{"formula": "WSTe", "case": "neutral S-on-W antisite (SW) (6-fold site) in a sheet, supercell size: 36 atoms", "xc": "LAK", "ionization potential [eV]": 4.75}
{"formula": "Ga3NAsSb(010)", "sg": "Cm", "case": "3.8 Å thick film", "xc": "MGGAC", "ionization potential [eV]": 5.85}